Simulation summary

| compound | system | functional | result |
|---|---|---|---|
| CH3-Si(111) (every atop Si site bearing one CH3) | etch step (*Si)3Si(CH3) + H2O(g) → (*Si)2Si(CH3)(OH) + *SiH (H2O breaking the Si-Si back bond), 1.15 nm² surface cell | r2SCAN+rVV10 | outward dipole moment of the cell at the TS relative to the unreacted surface 0.11 e Å; Hirshfeld atomic charge q(O) of the reacting atom at the TS -0.14 e; Hirshfeld atomic charge q(H) of the reacting atom at the TS 0.05 e; change in outward dipole moment per cell from the initial surface to the adsorbed products 0.08 e Å |
| SiO2(101) surface in the α-cristobalite phase with a silanol number of 4.9 OH/nm² (single silanols) | etch step (*NH)2(*O)SiF + HCl(g) → (*NH)2SiClF + *OH (HCl breaking the Si-O back bond; NH in place of two of the site's O neighbours), 1.63 nm² surface cell | r2SCAN+rVV10 | change in outward dipole moment per cell from the initial surface to the adsorbed products -0.32 e Å |